compound & space group & system & method & remark & result \\
\hline
amorphous indium-gallium oxide (3:1 In:Ga) & - & In atom (bonded to 5 O; 2.88 Å from the defect) at interstitial H (charge -1; as H on metal; nearest metals In at 1.7 Å, In at 2.1 Å, In at 2.9 Å, Ga at 3.0 Å and In at 3.6 Å) & DFT (r2SCAN) & such values missed their lab check, which had only other elements; a learned potential made the glass; usually not the lowest form at this charge; includes a lasting rearrangement of the glass & C_Q (e²qQ/h) of ¹¹⁵In 296 MHz; asymmetry parameter η of the electric field gradient tensor 0.87 \\
Ti(CH₃CH(CH₃)O)4 adsorbed on Ti₅Si₃(0001) with Si/Ti termination & - & - & detailed balance with unit sticking on rev-vdW-DF2 & this method missed its lab check on binding energies & base-10 logarithm of the desorption rate constant in s⁻¹ at 200 °C -16.3; base-10 logarithm of the desorption rate constant in s⁻¹ at 300 °C -9.5; base-10 logarithm of the desorption rate constant in s⁻¹ at 400 °C -4.8 \\
Cd-doped SiGe (F-43m, 6.25% of Si sites substituted, 1.5×10²¹ cm⁻³) & - & ordered-alloy model without spin-orbit coupling, periodic arrangement of neutral dopant atoms, undoped bulk r2SCAN cell dimensions & HSE06 on r2SCAN geometries & this method missed its lab check & calculated bandgap shift upon doping, measured between the host-like band edges -0.426 eV \\
amorphous gallium-zinc oxide (5:1 Ga:Zn) & - & Ga atom (bonded to 4 O; 3.83 Å from the defect) at interstitial H (charge -1; as a hydroxyl; nearest metals Ga at 2.5 Å, Zn at 2.5 Å, Ga at 2.6 Å, Ga at 2.7 Å and Ga at 2.9 Å) & LAK on r2SCAN geometries & such values missed their lab check; a learned potential made the glass; metals trap two of the electrons & C_Q(⁷¹Ga) 16.1 MHz \\
amorphous Si3N4 with 4.3 F and 4.3 NH per nm² & - & etch step (*N)2SiF2 + Cl(g) → (*N)SiClF2 + *N• (Cl• breaking the Si-N back bond, from the Si side; once the site has reacted with 1 HF), one Si at the site coordinated before the step to F at 1.58 and 1.58 Å and N at 1.73 and 1.74 Å, 1.16 nm² simulation cell & r2SCAN+rVV10 & one patch of a glass that a learned potential made; one site of one small amorphous model; the surface is metastable, as it has a lower form; without the halogen atom's spin-orbit coupling & change in zero-point energy on adsorption, before reaction 0.02 eV \\
reaction H₂* + I* → HI* + H* on Mo(321) precovered with 6.3 I per nm² & - & lateral cell area: 1.11 nm² & optB88-vdW//rev-vdW-DF2 & not checked against measurements; an adsorbed state may be short-lived & reaction energy relative to isolated adsorbed species, without coadsorbate interactions 0.77 eV \\
amorphous indium gallium zinc oxide with an atomic ratio of In:Ga:Zn = 3:1:1 & - & O atom (bonded to 1 In and 2 Ga at 1.82 to 2.25 Å), melt-quench model no. 7, without defects & LAK on r2SCAN geometries & such values missed their lab check; a learned potential made the glass & C_Q(¹⁷O) 3.63 MHz \\
the reaction CH3OH* → CH2OH* + H* on Ru(0001) precovered with 5.9 C2H5 per nm² & - & 1.02 nm² cell & rev-vdW-DF2 & not checked against measurements & reaction energy relative to isolated adsorbed species, without coadsorbate interactions 0.21 eV \\
wurtzite GaN & P63mc & Ca on Ga's site next to F on N's site, charge 0, spin 1/2, about C1 symmetry, nucleus: Ga with 3 N at 1.96 Å, with the most spin & PBEsol on HSE06 geometries & this charge is never the stable one & nuclear quadrupole coupling constant (NQCC) of gallium-69 29.6 MHz; N↑ − N↓ in the atom's Voronoi cell 0.353 electrons \\
a single Sn adatom on Ir(111) & - & - & r2SCAN+rVV10 & this method missed its lab check on metal adatoms & energy of adsorption from the free atom (negative for stable adsorption) -4.960 eV \\
O vacancy decorated with H and F near the interface of amorphous HfO₂ on amorphous SiO₂ & - & at a depth of 0.3 Å in amorphous HfO₂ from interface 1 & DFT (r2SCAN) & one site in one model; this method missed its lab check & length of the O-H bond, charge +2 1.007 Å; harmonic ν(O-H) at charge state +2 2925 cm-1; anharmonic O-H stretch vibration wavenumber, q = +2 2500 cm-1; harmonic O–deuterium stretch wavenumber, q = +2 2129 cm-1; anharmonic O-D LVM wavenumber, q = +2 1911 cm-1 \\
WO₃ & P2₁/c, monoclinic & point defect Y_W, at the chemical-potential limit giving the lowest formation energy, Δμ(Y) = -8.69 eV, Δμ(W) = -5.96 eV (elemental references) & r2SCAN with HSE06 band edges & not checked against measurements & ΔE_f(q = -1) with the Fermi energy at the VBM 6.59 eV \\
amorphous gallium-zinc oxide (1:2 Ga:Zn) & - & Ga atom (bonded to 4 O; 2.89 Å from the defect) at an O vacancy holding two H (charge +2; as one H on metal and a hydroxyl; the missing O was bonded to 1 Ga and 3 Zn; nearest metals Zn at 1.7 Å, Zn at 2.0 Å, Zn at 2.9 Å, Ga at 3.0 Å and Zn at 3.1 Å) & DFT (r2SCAN) & not checked against measurements; a learned potential made the glass; includes a lasting rearrangement of the glass; without the cell's charged background, about 0.2 eV higher per unit of positive charge; with the core hole its sign may differ & initial-state Ga 1s core-level binding energy shift relative to the Ga average in the defect-free film -0.24 eV; initial-state gallium 1s core-electron binding energy minus that of the same atom without the defect -0.07 eV \\
amorphous InGaZnO₄ surface with 6.9 OH groups per nm² & - & those unreacted O-H bonds that were held in place (3 per cell) around the step O-MoO2Cl* + H2O → O-MoO2(OH)* + HCl (earlier: MoO2Cl2 binds at O-H and loses Cl as HCl), A_cell = 1.2 nm² & finite-field PBEsol & not checked against measurements; one small patch, and a learned potential made the glass; the product may have lower forms; each bond is taken as a local mode & total IR intensity of their stretching modes after the reaction step (electric field normal to the surface) 43 km/mol \\
pristine (100)-oriented Si₀.₅Ge₀.₅ surface with p(2×2)-ordered asymmetric dimers & - & one impact of a neutral 50 eV Ar atom, incident at 55° from the normal, on a line that passes 0.66 Å from Si 3.0 Å below the top and 1.91 Å from Si 1.8 Å below the top, slab at 0 K & DFT (r2SCAN) & not checked against measurements; not converged with the k-mesh; one trajectory, not a mean & permanent energy change of the relaxed substrate and any sputtered or scattered species at rest, referenced to the unbombarded substrate and free projectile 8.15 eV \\
SiHCl3 adsorbed on Si-terminated C54-TiSi2(111) precovered with 3.9 (Cp) per nm² & - & lateral cell area: 1.82 nm² & r2SCAN+rVV10//rev-vdW-DF2 & the same calculation in rev-vdW-DF2 missed its lab check on clean surfaces; the layer has a lower arrangement that the search missed & binding energy to the surface (negative if bound) -0.40 eV \\
the gas-phase reaction Ru(cyclo[CHCHCHCHN])(EtCp) + Si(CH3)(OSiH3)3 → Ru(cyclo[CHCHCHCHN])(CH3) + Si(OSiH3)3(cyclo[C(CH2CH3)CHCHCHCH]) & - & second reactant: a molecular model of a methyl; surface modeled: a low-k organosilicate & transition-state theory with Eckart tunneling on PW6B95-D3(BJ)//ωB97X-D3(BJ) & not checked against measurements & log10 of the high-pressure-limit rate constant (cm³ molecule⁻¹ s⁻¹) at 100 °C -61.2; log10 of the high-pressure-limit rate constant (cm³ molecule⁻¹ s⁻¹) at 200 °C -51.8; log10 of the high-pressure-limit rate constant (cm³ molecule⁻¹ s⁻¹) at 300 °C -45.7; log10 of the high-pressure-limit rate constant (cm³ molecule⁻¹ s⁻¹) at 400 °C -41.4 \\
SiO₂ layer on the 4H-SiC(11̄00) surface & - & O vacancy (charge 0; 2.6 Å into the amorphous SiO2 from the interface; nearest its centre are Si at 1.2 Å, Si at 1.4 Å and O at 2.2 Å) in a stack & PBEsol on HSE06 geometries & atoms' shifts narrowly missed their lab check; one small model of the interface & initial-state Si 2p BE with the defect minus that without it, for one atom 1.2 Å from the defect center -0.08 eV; initial-state Si 2p BE with the defect minus that without it, for one atom 1.4 Å from the defect center 0.01 eV; initial-state O 1s BE with the defect minus that without it, for one atom 2.2 Å from the defect center 0.05 eV; initial-state O 1s BE with the defect minus that without it, for one atom 2.3 Å from the defect center 0.00 eV; initial-state O 1s BE with the defect minus that without it, for one atom 2.4 Å from the defect center 0.07 eV; initial-state O 1s BE with the defect minus that without it, for one atom 2.5 Å from the defect center 0.00 eV \\
GaAs & F4̄3m, cubic & vacancy on the As sublattice at the Ga core of the vacancy-type Frank partial, partial with b = 1/3⟨111⟩ bounding a (111) stacking fault, ξ ∥ ⟨110⟩, lowest-energy core of those found, 1 defect per 16.0 Å of line length & DFT (r2SCAN) & this method missed its lab check in Si; includes the potential of a charged line, which depends on the cell; may include the metastable core's own relaxation & dislocation binding energy with the Fermi level at the middle of the band gap, positive if attractive, defect charge +1 in the bulk and -1 at the dislocation core 2.08 eV; binding energy to the dislocation in charge state -1 (positive = attractive) 2.26 eV \\
•Ge≡Ge3 defect near the SiO₂/Ge(001) interface & - & 1.1 Å into the Ge from interface 2, total charge +1, reaction: Ge-H + H on an anion → bare Ge + H2 & DFT (r2SCAN) & one path at one site in one model; the reactants have a lower arrangement; not checked against measurements & relative energy of the initial configuration (zero: isolated neutral dangling bond + gaseous H₂ + hole at the top of the Ge valence band) 0.13 eV \\
amorphous indium-gallium oxide (1:5 In:Ga) & - & Ga atom (bonded to 5 O; to 4 O without the defect; 3.80 Å from the defect) at an O vacancy holding one H (charge +1; as H on metal; the missing O was bonded to 3 Ga; nearest metals Ga at 1.8 Å, Ga at 2.0 Å, Ga at 2.1 Å, Ga at 3.1 Å and Ga at 3.6 Å) & DFT (r2SCAN) & such values missed their lab check; a learned potential made the glass & C_Q(⁷¹Ga) -19.7 MHz; asymmetry parameter η of the electric field gradient tensor 0.52 \\
an N vacancy with added 2 H near the interface of Si3N4 on the polar faces of Al0.25Ga0.75N & - & 1.4 Å into the Al0.25Ga0.75N from interface 1, the metal face, (0001), of Al0.25Ga0.75N against Si3N4 & hybrid DFT (HSE06) & one site in one model; its depth differs with its charge; this method missed its lab check & E(+1/-1) − E_V, with E_V of Al₀.₂₅Ga₀.₇₅N 3.54 eV \\
otherwise H-covered 2×1 surface of 3C-SiC(001) & - & reaction PH3(g) → PH2* + H* (dissociative adsorption) at the two atoms of one dimer (bare Si and bare Si), lateral cell area of 1.52 nm² & transition-state theory on RPBE//r2SCAN+rVV10 & r2SCAN+rVV10 missed its lab check on barriers & base-10 logarithm of the per-site rate (s⁻¹, per free site) of barrier crossing from the gas at 1 Torr and 1100 °C 2.3; base-10 logarithm of the per-site rate (s⁻¹, per free site) of barrier crossing from the gas at 1 Torr and 1350 °C 2.4; base-10 logarithm of the per-site rate (s⁻¹, per free site) of barrier crossing from the gas at 1 Torr and 1600 °C 2.4; base-10 logarithm of the rate constant (s⁻¹) at 1100 °C, with the adsorbed state as the initial state 11.4 \\
amorphous gallium-zinc oxide (1:5 Ga:Zn) & - & 12 Ga atoms, melt-quench model no. 6, without defects & r2SCAN with semicore states & such values missed their lab check; a learned potential made the glass & mean absolute C_Q(⁷¹Ga) (all sites) 14.6 MHz; mean abs(C_Q) of ⁷¹Ga (8 sites, Ga–O CN = 4) 14.6 MHz; mean abs(C_Q) of ⁷¹Ga (4 sites, Ga–O CN = 5) 14.7 MHz \\
gaseous La(OH)(OEt)2 & - & name: diethoxo(hydroxo)lanthanum & CCSD(T)//ωB97X-D3(BJ) & not checked against measurements & vertical ionisation energy (VIE) 9.28 eV; adiabatic ionization energy 8.34 eV; EA (vertical) 0.36 eV; adiabatic electron affinity (AEA) 0.45 eV; VDE (anion) 0.58 eV \\
Sn substituting for Ti in amorphous Ti₃₈B₂₅N₃₇ & - & unweighted average over sites & PBEsol on r2SCAN geometries & not checked against measurements; a learned potential made the glass; some hops don't start from their lowest state; some hops differ from the host atom's; sites were chosen for an easy hop of the host's atom & dopant–vacancy pair binding energy, adjacent Ti vacancy, positive if attractive 0.21 eV; vacancy-assisted diffusion activation energy measured from the Ti self-diffusion value (difference of migration barriers, less the binding to the vacancy) -1.27 eV \\
zinc-blende GaP & F-43m & Re on Ga's site, net spin 0 μB at charge 0 and 1 μB at charge -1 & hybrid DFT (HSE06) & - & ΔQ in the one-dimensional configuration coordinate diagram (0/-1) 2.13 amu^½ Å; max. atomic displacement, 0/-1 0.13 Å \\
diamond cubic Si & - & Al_Si-Va_Si associate, most stable configuration of each charge state & hybrid DFT (HSE06) & the spin is unsure & ΔE_f (q = -1, E_F = E_VBM) at a hydrostatic volume change ΔV/V_0 = -1.5% -203 meV; ΔE_f (q = -1, E_F = E_VBM) at a hydrostatic volume change ΔV/V_0 = +1.5% 160 meV; strain-induced change in formation energy of the defect in charge state -1 with the Fermi level at the valence band maximum, most favourable orientation, (001) biaxial strain of -2% -488 meV; strain-induced shift in formation energy for the lowest-energy defect orientation, uniaxial stress along [110], -1% strain, q = -1, E_F = E_VBM -217 meV; strain-induced shift in formation energy for the lowest-energy defect orientation, uniaxial stress along [110], +1% strain, q = -1, E_F = E_VBM -34 meV \\
amorphous Si2N2O with 1.7 NH2, 3.4 OH and 3.4 NH per nm² & - & etch step (*N)(*O)2Si(NH2) + HF(g) → (*O)2SiF(NH2) + *NH (HF breaking the Si-N back bond), at the Si that starts bonded to O at 1.63, O at 1.64, N at 1.71 and N at 1.72 Å, whose 1.72 Å bond breaks, 1.18 nm² cell & HSE06-D3(BJ)//r2SCAN+rVV10 & one patch of a glass that a learned potential made; one site of one small amorphous model; the surface is metastable, as it has a lower form & calculated pre-reaction bandgap of the thin slab with surface states 5.19 eV; vacuum-referenced highest occupied eigenvalue of the slab prior to the step -6.25 eV; slab LUMO energy vs. vacuum before the reaction step -1.06 eV; calculated E_g of the thin slab at the TS, surface states included 5.24 eV \\
CoSi2 & Fm-3m & cleavage through a sheet of Ta on Co sites in the (111) plane, fluorite-type structure, 2.05 Ta per nm² or 1 per 4 primitive cells of the plane, neutral cell, cut between atomic planes 1.53 Å apart, with Si outermost on both sides & DFT (r2SCAN) & - & decohesion stress at 0.25 Å opening without atomic relaxation 25.6 GPa; decohesion stress at 0.45 Å opening without atomic relaxation 29.5 GPa; decohesion stress at 0.65 Å opening without atomic relaxation 26.8 GPa; decohesion stress at 0.9 Å opening without atomic relaxation 20.4 GPa; decohesion stress at 1.4 Å opening without atomic relaxation 8.45 GPa; decohesion stress at 2.2 Å opening without atomic relaxation 2.29 GPa \\
substitutional Cu on the Al sublattice at the Σ11 (113)[11̄0] symmetric tilt boundary in L12 Al₃Sc & - & with 0.9 solute atoms per square nanometre & PBEsol + Landauer transport & the same calculation in r2SCAN missed its lab check on pure metals' clean boundaries; the solute hardly binds there; the solute's site lies off the boundary plane; may not be converged & ΔRA relative to the clean boundary 0.040 fΩ m²; areal resistance 1.76 fΩ m²; mean electron reflection probability 50.3 %; areal Landauer conductance 0.2859 ×10¹⁵ S/m² \\
AlTi₂C & P6₃/mmc, hexagonal & point defect Bi_C & DFT (r2SCAN) & not checked against measurements & defect formation energy of dissolved Bi, carbon chemical potential from diamond, Bi from its bulk 8.57 eV \\